CuAuAl₂O₄ in P6̄m2, #187 | r2SCAN | net magnetic moment μ: 0.0 Bohr magnetons per atom
SrLa₉Sn₂O₁₈ in P3̄, #147 | r2SCAN | ε_STH − ε_VBM: 2.55 eV | E_ST (hole): 1.309 eV
NiCu₈ in P3̄m1, #164 | r2SCAN | computed electronic band gap: 0.0 eV
Ta₃Ni₄ (112) surface in I4/mmm, #139, nonmagnetic calculation | r2SCAN | surface energy: 2.7 J m-2
CaBiO₃ in P2₁/c, #14 | r2SCAN | G: 55 GPa | E-modulus: 145 GPa
ordered Mg₀.₂Hg₀.₈S in I4̄m2, #119, aluminum in an interstitial position (Alᵢ) | the study of a defect (r²SCAN+rVV10, against HSE06's band edges) | defect formation energy E_f (E_F at midgap, most favorable chemical potentials): 0.19 eV | ΔE_f of the interstitial (E_F at mid-gap, μ of the pure element): -2.33 eV
Na₃AuSe₂ in R3̄c, #167 | r²SCAN+rVV10 | G: 13 GPa | E-modulus: 34 GPa
Zr₃AlC in Cmcm, #63, dilute limit of Cu doping | r2SCAN | dissolution energy of copper: -0.05 eV | enthalpy of solution of Cu at saturation: 0.31 eV | ΔV per Cu atom: -4.4 Å3 | enthalpy of solution at saturation relative to that from the pure element: 0.36 eV
Na2B2Se7 in C2/c | r2SCAN | density ρ: 3.90 g cm⁻³ | E_hull (compound itself excluded from the hull): -13 meV/atom | atomisation energy per atom: 3.44 eV/atom
Ti₄Cr₂Ge₅ in Ibam, #72 | r2SCAN | heat of formation: -0.5 eV/atom
Zn₂Ta₂O₇ in C2/m, #12, nonmagnetic calculation | r²SCANh | computed lowest direct bandgap: 4.90 eV | density ρ: 6.83 g cm⁻³
K4IrO5 in C2 | r2SCAN | net magnetic moment μ: 0.1 Bohr magnetons per atom
La₃GaO (111) surface in Pm3̄m, #221 | r²SCAN+rVV10 (remark: perhaps lowered by a distortion) | surface energy: 1.1 J m-2
UPdSb₂ in P4/nmm, #129 | r²SCAN+rVV10 | heat of formation: -0.6 eV/atom
Nb2B3 in Cmcm | r2SCAN | heat of formation: -0.8 eV/atom
LuCuGa₂ in Cmcm, #63 | r2SCAN | heat of formation: -0.5 eV/atom
Fe₅Ni in Cmmm, #65 | r2SCAN | density ρ: 8.04 g cm⁻³ | E_hull (compound itself excluded from the hull): 1 meV/atom | atomisation energy per atom: 4.72 eV/atom | N(E_F): 0.41 per eV per atom
BaSrNiWO6 in F-43m | r²SCAN+U | heat of formation: -2.6 eV/atom
Co₄Pt in I4/m, #87, hydrogen in an interstitial position (Hᵢ) | r2SCAN | ΔM_tot of the cell on adding one H atom: -0.47 Bohr magnetons
Fe₅AlSi₄ in P4/mmm, #123 | r2SCAN | computed electronic band gap: 0.0 eV
Hf2N2S in Immm | HSE06 | computed lowest direct bandgap: 3.20 eV
TmBiO₃ in Ibca, #73 | r2SCAN | bulk modulus K: 129 GPa
NiTaO₄ in I4₁md, #109, neutral vacant nickel site (Va_{Ni}), Ni-rich conditions | r²SCAN+U | energy of formation: 5.3 eV
CsBiCdTe₃ in Cmcm, #63 | HSE06 | computed electronic band gap: 1.3 eV